First-principles data

fluorinated bixbyite Y2O3(111) surface (3.1 bridging F/nm²), surface F atom (bonded to 3 Y; level with the surface's top heavy atom) by r2SCAN+rVV10 -> minimum bond distance r_min(F–Y) 2.33 Å, maximum F–Y bond length 2.87 Å